Computed values

Compound & Symmetry & System & Functional & Volume per atom [A^3/atom] \\
\hline
gamma-MoC & P-6m2 & at 15 GPa & DFT (PBEsol) & 9.8 \\
CsAu2 & P6/mmm & - & PBE+D3 & 33.6 \\